1. Ge, doped with 10^20.45 cm⁻³ Ga, grown at 700 °C with 10^−4 bar of hydrogen, annealed at 600 °C: HSE (25% exact exchange in Si, 33% in Ge) defect energies in mass action decimal logarithm of the hole number density per cubic centimetre 20.45
2. 4H-SiC:Al ([Al] = 10^20.3 cm⁻³, growth temperature 2100 °C, anion share 1): our DFT code (r2SCAN) decimal logarithm of the hole number density per cubic centimetre 20.11, acceptor transition level relative to the VBM 0.160 eV, chemical-potential supersaturation -0.262 eV
3. GaAs, doped with 10^20.3 cm⁻³ Zn, grown at 900 °C with anion share 0.65: VASP (PBEsol with hybrid band edges) decimal logarithm of the hole number density per cubic centimetre 20.17, log₁₀ of the solute saturation concentration in cm⁻³ 20.34, chemical-potential supersaturation -0.0106 eV
4. Cd-doped GaSe (10^17.5 cm⁻³) grown at 700 °C with an anion share of 1: our DFT code (r2SCAN) decimal logarithm of the hole number density per cubic centimetre 17.11, acceptor transition level relative to the VBM 0.124 eV, log10(compensating charge concentration [cm^-3]) 12.76, chemical-potential supersaturation 0.0821 eV